Computed values

LAK gives In1 S2 Ta1 in P63/mmc, No. 194 (crystal structure from r2SCAN) (remark: without dispersion, so weakly bound layers or chains may lie too far apart) a Sharvin conductance per unit area through the (0001) plane of 0.209 ×10¹⁵ S/m², a Sharvin conductance per unit area through the (10-10) plane of 0.400 ×10¹⁵ S/m², a Sharvin conductance per unit area through the (11-20) plane of 0.394 ×10¹⁵ S/m² and a Sharvin conductance per unit area through the (10-11) plane of 0.403 ×10¹⁵ S/m².
PBEsol ΔSCF on HSE06 geometries gives an O atom (bonded to 3 Al at 1.78 to 1.84 Å; 5.9 Å into the amorphous Al2O3 from the interface at the Si face (0001) of 4H-SiC) in a stack of Al2O3/4H-SiC(0001) stack (remark: atoms' shifts narrowly missed their lab check; one small model of the interface) a ΔEB(O 1s) referenced to the average line position inside the a-Al2O3 layer of -0.16 eV, an initial-state component of the oxygen 1s chemical shift from the mean peak position inside the amorphous Al2O3 of -0.15 eV and a core-hole screening contribution to the O 1s shift with respect to the average line in the interior of the amorphous Al2O3 of -0.01 eV.
r²SCAN ΔSCF on r²SCAN+rVV10 geometries gives a C atom (in C2H4O; bonded to 3 H and C) of reacted MeCHO (inserted into a surface Si-O bond) on dried amorphous SiO2 surface with strained, exposed Si and a free OH density of 1.4 nm⁻² (surface concentration Γ = 0.69 nm⁻²) (remark: its lab check passed, but had no case like this; one small patch, and a learned potential made the glass; the surface is metastable, as it has a lower form; other products may be lower) a BE(C 1s) relative to E_vac of the surface prior to adsorption (single-line experimental calibration) of 290.42 eV.
ωB97M-V/C-PCM//B3LYP-D4 gives the aqueous Si(OH)3-CH2CH2SiH3 + HF reaction (Si-C cleavage, SiC or SiCO cluster model) (1 M etchant, 3 more waters treated explicitly, associative channel) (remark: this method missed its lab check) a Gibbs free energy of the reactant complex relative to the separated reactants at 25 °C of 21.0 kJ/mol, an activation free energy ΔG‡ from the isolated reactants to TS1 at 25 °C (H transfer with formation of the Si-F bond) of 82.4 kJ/mol, a Gibbs free energy change for forming the intermediate adduct from the separated reactants at 25 °C of 71.0 kJ/mol, a ΔG(TS2) vs. separated reactants (Si–C scission, 2 H transfers, 25 °C) of 168.2 kJ/mol and a Gibbs free energy of the product complex relative to the separated reactants at 25 °C of -95.1 kJ/mol.
r2SCAN gives a Zn atom (with a share of the trapped electrons; neighbours O at 1.95, 2.05 and 2.42 Å; nearest metal In at 2.73 Å; 3.73 Å from the defect) at interstitial H (charge -1; as a hydroxyl; nearest metals Ga at 2.3 Å, Ga at 2.8 Å, In at 2.9 Å, Zn at 2.9 Å and In at 3.3 Å) in a-In–Ga–Zn–O with cation ratio In:Ga:Zn = 2:2:1 (remark: a learned potential made the glass; metals trap two of the electrons, and in HSE06 such forms are almost never as stable as charge +1; includes a lasting rearrangement of the glass) a Δns in the atomic sphere relative to the same atom without the defect of 0.07.
LAK on r²SCAN geometries predicts that an O atom (bonded to 2 Ga and 2 Zn; 2.86 Å from the defect) at an O vacancy holding two H (charge +2; as one H on metal and a hydroxyl; the missing O was bonded to 2 Ga and 1 Zn; nearest metals Ga at 1.8 Å, Zn at 2.0 Å, Ga at 2.7 Å, Zn at 3.1 Å and Zn at 3.6 Å) in low-density a-InGaZnO4 (ρ = 5.24 g/cm³) (remark: such values missed their lab check; a learned potential made the glass) has an oxygen-17 quadrupolar coupling C_Q of 1.70 MHz.
harmonic transition-state theory on r²SCAN+rVV10//rev-vdW-DF2 gives the reaction Nb(CH3)Cl2* → NbCl2* + CH3* on Si-terminated NbSi2(10-12) (remark: the same calculation in rev-vdW-DF2 missed its lab check on barriers; the surface itself rearranges) a log10 kf(200 °C) in s⁻¹ of 4.2, a log10 kf(300 °C) in s⁻¹ of 5.8, a log10 kf(400 °C) in s⁻¹ of 6.9 and a log10 of the backward rate constant in site⁻¹ s⁻¹ at 300 °C and unit coverages of 3.3.
ωB97M-V/SMD//B3LYP-D4 with no outer waters gives the aqueous conversion of [V(OH)2(H2O)4]⁺ (octahedral, triplet) to [V(OH)2(H2O)3]⁺ (trigonal bipyramidal, triplet) (balanced with H2O(l)) (remark: not checked against measurements) a standard free energy change ΔG° at 25 °C of 5.2 kJ/mol.
harmonic transition-state theory on rev-vdW-DF2 gives the reaction Si3H8* → SiH3SiH2* + SiH3* on Si-terminated hexagonal MoSi2(10-11) (remark: this method missed its lab check on barriers; a lower path, on which other bonds change too, may exist; further bonds break past the saddle) a log10 kf(200 °C) in s⁻¹ of 0.5, a log10 kf(300 °C) in s⁻¹ of 2.4, a log10 kf(400 °C) in s⁻¹ of 3.8 and a log10 of the reaction probability per incident gas molecule at 300 °C of -9.6.
transition-state theory on ωB97M(2)//PBE0-D3(BJ) gives the gas-phase reaction VO(OtBu)3 → VO(OH)(OtBu)2 + Me2C=CH2 (remark: not checked against measurements) a log10 of the high-pressure-limit rate constant in s⁻¹ at 200 °C of -10.6, a log10 of the high-pressure-limit rate constant in s⁻¹ at 300 °C of -6.2 and a log10 of the high-pressure-limit rate constant in s⁻¹ at 400 °C of -3.2.
PBEsol on rescaled r²SCAN geometries gives a freestanding 2.27 nm thick membrane with (110) surface orientation, made of Si2 W1 in I4/mmm, No. 139 (10-layer slab at 300 K, current in the [1-10] direction) (remark: not checked against measurements) a width-normalized ballistic conductance of 10.1 G₀/nm, a ballistic Landauer conductance per cross-sectional area G/A of 0.345 ×10¹⁵ S/m², a (G_bal/A)/(G_bal/A)_bulk of 2.51 and a CRTA conductivity divided by the bulk value at identical τ of 1.40.
r²SCAN-D4//ωB97X-D3(BJ) gives the gas-phase dissociative electron attachment e⁻ + SnCl3(OEt) → SnCl2(OEt)⁻ + Cl (remark: not checked against measurements) a thermochemical threshold at 0 K of -0.17 eV.
r²SCAN+rVV10 gives a surface Si atom (bonded to 3 Ni, and to O and Ru of the adsorbate; 0.2 Å above the adsorbate-free surface's top heavy atom) beside reacted RuO4 (split into O3Ru (on Ni and Si) and O (on Si)) on clean (010) face of orthorhombic NiSi (Pnma, shortest axis b) (surface concentration Γ = 0.89 nm⁻²) (remark: the thin slab distorts; the surface is metastable, as it has a lower form; other products may be lower) a minimum Si–Ni bond length of 2.30 Å, a longest Si-Ni bond distance of 2.34 Å, a length of the Si-O bond to the adsorbed species of 1.69 Å and a length of the Si-Ru bond to the adsorbed species of 2.73 Å.
LDA predicts that tetragonal (P42/nmc) Hf0.5Zr0.5O2 with Sn on 6.25% of the cation sites and uncompensated vacancies on 1.56% of the O sites (stress-free, one quasi-random Hf15Zr15Sn2O63 cell) (remark: the same calculation in r2SCAN+rVV10 missed its lab check) has an energy referenced to the polar Pca21 structure of 27.6 meV per formula unit.
HSE06 on r²SCAN geometries gives an In atom (bonded to 5 O; to 6 O without the defect; 2.82 Å from the defect) at interstitial H (charge +1; as a hydroxyl; nearest metals Ga at 2.5 Å, Ga at 2.6 Å, Ga at 2.6 Å, In at 2.8 Å and In at 2.9 Å) in a-InGaO (In:Ga = 2:1) (remark: such values missed their lab check, which had only other elements; a learned potential made the glass) a ¹¹⁵In nuclear quadrupole coupling constant (C_Q) of 279 MHz.
r²SCAN-D4//PBE0-D3(BJ) gives the gas-phase reaction PCl2(NMe2) → PCl2 + NMe2 (remark: not checked against measurements) a ΔH_diss(298 K) of the bond of 273.4 kJ/mol.
HSE06 on r²SCAN geometries gives an O atom (bonded to 3 Ga and 1 Zn at 1.86 to 2.31 Å) in a-In–Ga–Zn–O with cation ratio In:Ga:Zn = 4:2:3 (defect-free, melt-quenched sample 6) (remark: such values missed their lab check; a learned potential made the glass) an oxygen-17 quadrupolar coupling C_Q of 2.80 MHz.
HSE06 gives a native Al interstitial in corundum (Al2O3) (charge -2, spin 1/2, about C3 symmetry, nucleus: O with 4 Al at 1.83 to 2.00 Å, 2.75 Å from the atom with the most spin, mean of 3 alike) (remark: the state is in doubt) an isotropic ¹⁷O hyperfine constant A_iso of -2.48 MHz, a ¹⁷O anisotropic HFCC A_aniso (A∥ = A_iso + 2A_aniso) of -0.62 MHz, a quadrupolar coupling constant χ of oxygen-17 of 3.25 MHz, an asymmetry parameter η of 0.48, a spin density integrated over the atom's Voronoi cell of 0.003 electrons and a p-projected spin magnetization within the atom's PAW sphere of 0.002 electrons.
r²SCAN on r²SCAN+rVV10 geometries gives a Ti atom (in C9H21O3Ti; bonded to 3 O, and to 2 O of the surface) of the adsorbed product of the step O-H* + Ti(OiPr)4 → O-Ti(OiPr)3* + iPrOH on hydroxylated anatase TiO2(001), with 4.7 terminal OH per nm² (coverage 0.78 per nm²) (remark: the real surface's full reconstruction is left out; the product may have lower forms) a net Bader charge of the titanium atom in the ground state of 2.26 e, a final-state partial charge on Ti from Bader analysis, including the charge of the core hole of 2.06 e and a gain in QTAIM electron population of the adsorbate due to the core hole (exaggerates the charge transfer) of 0.33.
LAK on r²SCAN geometries predicts that an In atom (bonded to 5 O; 3.70 Å from the defect) at an O vacancy holding two H (charge 0; as two H on metals; the missing O was bonded to 4 Zn; nearest metals Zn at 1.9 Å, Zn at 2.0 Å, Zn at 2.1 Å, Zn at 2.1 Å and Zn at 3.7 Å) in a-In–Ga–Zn–O with cation ratio In:Ga:Zn = 1:1:4 (remark: such values missed their lab check, which had only other elements; a learned potential made the glass; includes a lasting rearrangement of the glass; the sign means little, as η is near 1) has a ¹¹⁵In nuclear quadrupole coupling constant (C_Q) of 152 MHz.
HSE06 predicts that polar orthorhombic HfO2 doped with 6.25% La (cation-site basis) with both compensating (1.56%) and uncompensated (3.12%) vacancies on the O sites (relaxed lattice parameters and positions (zero stress), one Hf30La2O61 SQS, no configurational averaging) (remark: not checked against measurements) has a mean static dielectric constant at fixed strain of 22.2, an average high-frequency dielectric constant ε∞ of 4.75, a static relative permittivity εr along the long axis a at constant strain of 19.2, a strain-clamped static dielectric constant εbb of 23.5 and a static dielectric constant along the polar c axis at fixed strain of 24.0.
r2SCAN gives an O atom (neighbours Zn at 1.96 Å (which has 3 O), Zn at 2.03 Å (4 O), Zn at 2.05 Å (4 O), Zn at 2.22 Å (4 O); 4.25 Å from the defect) at an O vacancy holding one H (charge 0; as H on metal; the missing O was bonded to 1 Ga and 3 Zn; nearest metals Ga at 1.9 Å, Zn at 2.4 Å, Zn at 2.6 Å, Ga at 2.8 Å and Zn at 2.9 Å) in a-GaZnO (Ga:Zn = 1:1) (remark: a learned potential made the glass; this form is never the stable one in HSE06) an integrated s spin density within the atom's PAW sphere of 0.005 electrons and a p-projected spin density integrated over the atomic PAW sphere of 0.089 electrons.
B2GP-PLYP-D3(BJ)//ωB97X-D3(BJ) predicts that gaseous GaMe(NHMe) (name: methyl(methylamido)gallium) (remark: not checked against measurements) has a vertical ionization potential of 7.30 eV, a first adiabatic ionization energy of 6.12 eV, a vertical first electron affinity of 0.67 eV, an adiabatic electron affinity of 1.15 eV and a vertical electron detachment energy of the anion of 1.46 eV.
r2SCAN predicts that antipolar ZrO2 (orthorhombic, Pbca, No. 61) with site occupancies of 3.12% Y (cation) and 1.56% F (anion) (relaxed lattice parameters and positions (zero stress), one Zr31YO63F SQS, no configurational averaging) (remark: not checked against measurements) has an energy referenced to the polar Pca21 structure of -8.7 meV per formula unit.